crystal & case & functional & remark & result \\
\hline
clean Mo(110) & Mo(CO)6 adsorbed on a full inhibitor layer of 1-octanethiol (bound by OctSH → C8H17S* + ½ H2; 5.9 per nm²), less one molecule per cell,, in-plane cell area 1.54 nm² & optB88-vdW//r2SCAN+rVV10 & not checked against measurements; the reference layer relaxed to a lower form & molecular adsorption energy (negative if bound) -0.48 eV \\
polar Pca2_1 Hf0.5Zr0.5O2(001) slab between the (110) faces of two tungsten electrodes shorted together & 8 cation planes thick, ordered alloy, bcc W strained to fit the film, abrupt single-domain model, polarization counted from cubic fluorite, with 1 O added for each outermost cation at its top interface, polarized toward the top interface, planes counted from the interface that the polarization points away from & r2SCAN+rVV10 & not checked against measurements & out-of-plane polar displacement of cations relative to anions in cation layer 2 0.27 Å; out-of-plane polar displacement of cations relative to anions in cation layer 3 0.28 Å; out-of-plane polar displacement of cations relative to anions in cation layer 4 0.28 Å; out-of-plane polar displacement of cations relative to anions in cation layer 5 0.28 Å; out-of-plane polar displacement of cations relative to anions in cation layer 6 0.28 Å; out-of-plane polar displacement of cations relative to anions in cation layer 7 0.28 Å \\